First-principles data

According to PW91, VWO5 (space group Amm2) has a DOS near EF (about ±0.2 eV) of 0.339 states/eV per atom, a spin polarization ratio near the Fermi energy of 73.55 % and a largest single-site spin moment (m_max) of 0.737 μ_B.
According to DFT-PBEsol, Ru4GeSi (space group P-6m2, No. 187) (at 4 GPa) has a DOS near EF (about ±0.2 eV) of 1.380 states/eV per atom and a spin polarization ratio near the Fermi energy of -10.34 %.
According to DFT (LDA), TaVSe2Te2 (space group P-6m2, No. 187) (on the lattice of TaNbSe2Te2) has a DOS near EF (about ±0.2 eV) of 0.984 states/eV per atom, a spin polarization ratio near the Fermi energy of -24.86 % and a largest single-site spin moment (m_max) of 0.777 μ_B.
At the DFT (r2SCAN) level, Sr2ZrRuO6 (space group P4/mmm) shows a DOS near EF (about ±0.2 eV) of 0.177 states/eV per atom, a spin polarization ratio near the Fermi energy of -99.67 % and a largest single-site spin moment (m_max) of 1.474 μ_B.